Calculated properties

r2SCAN + spin-orbit coupling gives PtTeICl (P21/m, no. 11) a valence-band spin splitting of 0.00 meV, a valence-band linear Rashba/Dresselhaus spin-splitting coefficient of 0.00 eV Å, a spin splitting of the conduction band of 0.00 meV and a conduction-band spin-splitting coefficient α of 0.00 eV Å.
r2SCAN + spin-orbit coupling predicts that niobium oxytrifluoride (P-1, no. 2) has a valence-band spin splitting of 0.00 meV, a valence-band linear Rashba/Dresselhaus spin-splitting coefficient of 0.00 eV Å, a spin splitting of the conduction band of 0.00 meV and a conduction-band spin-splitting coefficient α of 0.00 eV Å.
r2SCAN + spin-orbit coupling gives YCuSnS3 (Ama2, no. 40) a valence-band spin splitting of 0.00 meV, a valence-band linear Rashba/Dresselhaus spin-splitting coefficient of 0.14 eV Å, a spin splitting of the conduction band of 13 meV and a conduction-band spin-splitting coefficient α of 0.13 eV Å.
r2SCAN + spin-orbit coupling predicts that C19H20O4 (P1, no. 1) has a valence-band spin splitting of 0.00 meV and a spin splitting of the conduction band of 0.00 meV.
r2SCAN + spin-orbit coupling predicts that CsKHgO2 (I4mm, no. 107) has a valence-band spin splitting of 0.00 meV and a spin splitting of the conduction band of 39 meV.
r2SCAN + spin-orbit coupling predicts that CuSnF5 (C2/c, no. 15) has a valence-band spin splitting of 0.00 meV, a valence-band linear Rashba/Dresselhaus spin-splitting coefficient of 0.00 eV Å, a spin splitting of the conduction band of 0.00 meV and a conduction-band spin-splitting coefficient α of 0.00 eV Å.
r2SCAN + spin-orbit coupling predicts that Ca4Mg3H14 (P-62m, no. 189) has a valence-band spin splitting of 0.00 meV and a spin splitting of the conduction band of 0.00 meV.
r2SCAN + spin-orbit coupling predicts that lead(II) sulfite (P21/m, no. 11) has a valence-band spin splitting of 0.00 meV, a valence-band linear Rashba/Dresselhaus spin-splitting coefficient of 0.00 eV Å, a spin splitting of the conduction band of 0.00 meV and a conduction-band spin-splitting coefficient α of 0.00 eV Å.
r2SCAN + spin-orbit coupling gives C4H8ClN5 (P-1) a valence-band spin splitting of 0.00 meV, a valence-band linear Rashba/Dresselhaus spin-splitting coefficient of 0.00 eV Å, a spin splitting of the conduction band of 0.00 meV and a conduction-band spin-splitting coefficient α of 0.00 eV Å.
r2SCAN + spin-orbit coupling gives RbKPbO3 (C2/c, no. 15) a valence-band spin splitting of 0.00 meV, a valence-band linear Rashba/Dresselhaus spin-splitting coefficient of 0.00 eV Å, a spin splitting of the conduction band of 0.00 meV and a conduction-band spin-splitting coefficient α of 0.00 eV Å.
r2SCAN + spin-orbit coupling gives Na2LaSbS4 (Imma, no. 74) a valence-band spin splitting of 0.00 meV, a valence-band linear Rashba/Dresselhaus spin-splitting coefficient of 0.00 eV Å, a spin splitting of the conduction band of 0.00 meV and a conduction-band spin-splitting coefficient α of 0.00 eV Å.
r2SCAN + spin-orbit coupling predicts that ordered LiBr0.75Cl0.25 (Pmn21, no. 31) has a valence-band spin splitting of 0.00 meV and a spin splitting of the conduction band of 0.00 meV.
r2SCAN + spin-orbit coupling gives Rb2Ti6O13 (C2/m) a valence-band spin splitting of 0.00 meV, a valence-band linear Rashba/Dresselhaus spin-splitting coefficient of 0.00 eV Å, a spin splitting of the conduction band of 0.00 meV and a conduction-band spin-splitting coefficient α of 0.00 eV Å.
r2SCAN + spin-orbit coupling predicts that potassium pentafluorotellurate (Pbcm, no. 57) has a valence-band spin splitting of 0.00 meV, a valence-band linear Rashba/Dresselhaus spin-splitting coefficient of 0.00 eV Å, a spin splitting of the conduction band of 0.00 meV and a conduction-band spin-splitting coefficient α of 0.00 eV Å.
r2SCAN + spin-orbit coupling predicts that TlCu(BF4)2 (R-3, no. 148) has a valence-band spin splitting of 0.00 meV, a valence-band linear Rashba/Dresselhaus spin-splitting coefficient of 0.00 eV Å, a spin splitting of the conduction band of 0.00 meV and a conduction-band spin-splitting coefficient α of 0.00 eV Å.
r2SCAN + spin-orbit coupling predicts that Rb2PbHf3O8 (R3m, no. 160) has a valence-band spin splitting of 12 meV, a spin splitting of the conduction band of 12 meV and a conduction-band spin-splitting coefficient α of 0.20 eV Å.
r2SCAN + spin-orbit coupling gives CsAl(SO4)2 (P-3m1) a valence-band spin splitting of 0.00 meV, a valence-band linear Rashba/Dresselhaus spin-splitting coefficient of 0.00 eV Å, a spin splitting of the conduction band of 0.00 meV and a conduction-band spin-splitting coefficient α of 0.00 eV Å.
r2SCAN + spin-orbit coupling gives KIn3S5 (C2/m, no. 12) a valence-band spin splitting of 0.00 meV, a valence-band linear Rashba/Dresselhaus spin-splitting coefficient of 0.00 eV Å, a spin splitting of the conduction band of 0.00 meV and a conduction-band spin-splitting coefficient α of 0.00 eV Å.
r2SCAN + spin-orbit coupling predicts that K2CaCeF8 (I-4m2, no. 119) has a valence-band spin splitting of 0.00 meV and a spin splitting of the conduction band of 1 meV.
r2SCAN + spin-orbit coupling gives C12H21F2NO3S (P21) a valence-band spin splitting of 0.00 meV and a spin splitting of the conduction band of 0.00 meV.
r2SCAN + spin-orbit coupling gives Y(SeO4)Cl (C2/m, no. 12) a valence-band spin splitting of 0.00 meV, a valence-band linear Rashba/Dresselhaus spin-splitting coefficient of 0.00 eV Å, a spin splitting of the conduction band of 0.00 meV and a conduction-band spin-splitting coefficient α of 0.00 eV Å.
r2SCAN + spin-orbit coupling gives NaSr2AcTe4 (P2/m, no. 10) a valence-band spin splitting of 0.00 meV, a valence-band linear Rashba/Dresselhaus spin-splitting coefficient of 0.00 eV Å, a spin splitting of the conduction band of 0.00 meV and a conduction-band spin-splitting coefficient α of 0.00 eV Å.
r2SCAN + spin-orbit coupling predicts that Rb3AuSn4 (Pmmn, no. 59) has a valence-band spin splitting of 0.00 meV, a valence-band linear Rashba/Dresselhaus spin-splitting coefficient of 0.00 eV Å, a spin splitting of the conduction band of 0.00 meV and a conduction-band spin-splitting coefficient α of 0.00 eV Å.
r2SCAN + spin-orbit coupling predicts that Bi2CdO6 (P321, no. 150) has a valence-band spin splitting of 18 meV and a spin splitting of the conduction band of 0.00 meV.